With r2SCAN, we obtain for Ti8ScNi4Mg3O24 (space group R-3) a ΔE_f of -2.89 eV atom⁻¹.
With r2SCAN+rVV10, we obtain for Zn3La3As3N2 (space group Pmmn) a ΔE_f of -1.09 eV atom⁻¹.
Calculations on TiBe4PbO7 (space group F-43m) with r2SCAN yield a ΔE_f of -2.78 eV atom⁻¹.
With r2SCAN, we obtain for Hf2SrO5 (space group Amm2) a ΔE_f of -3.61 eV atom⁻¹.
With r2SCAN+rVV10, we obtain for Na2Y2BiTe2 (space group P-3m1) a ΔE_f of -1.14 eV atom⁻¹.
With HSEsol, we obtain for CdMg2SeS2 (space group Cmc21) a ΔE_f of -1.27 eV atom⁻¹.
Calculations on gallium vanadate (space group P-1) with r2SCAN yield a ΔE_f of -2.34 eV atom⁻¹.
Calculations on FeCuSiS4 (space group I-4) with r2SCAN yield a ΔE_f of -0.58 eV atom⁻¹.
With r2SCAN, we obtain for Pd7Ni6W5 (space group Pmmm) a ΔE_f of -0.03 eV atom⁻¹.
Calculations on CuSiP2 (space group I-42d) with r2SCAN yield a ΔE_f of -0.17 eV atom⁻¹.
Calculations on IrReSi2 (space group Fm-3m) with r2SCAN yield a ΔE_f of -0.38 eV atom⁻¹.
Calculations on CaRb2TeO4F2 (space group I4/mmm) with r2SCAN yield a ΔE_f of -2.28 eV atom⁻¹.
With r2SCAN, we obtain for CuBe3AlO5 (space group R3m) a ΔE_f of -2.70 eV atom⁻¹.
Calculations on Cu7Se4 (space group P-43m) with LDA yield a ΔE_f of -0.02 eV atom⁻¹.
With r2SCAN, we obtain for Sn3Pt4La6 (space group I4/mcm) a ΔE_f of -1.10 eV atom⁻¹.
With PBEsol, we obtain for Al5Ru12Zr9Cs2Sb2 (space group P-4m2) a ΔE_f of -0.61 eV atom⁻¹.